| formula | space group | system | theory | S at carrier concentration 1e+18 cm⁻³ and T = 900 K [μV/K] | S at carrier concentration 1e+19 cm⁻³ and T = 900 K [μV/K] | S at carrier concentration 1e+20 cm⁻³ and T = 900 K [μV/K] | S at carrier concentration 1e+21 cm⁻³ and T = 900 K [μV/K] |
|---|---|---|---|---|---|---|---|
| AgAl5Se8 | P-42m | electrons | r²SCAN+SOC | -610 | -415 | -238 | -110 |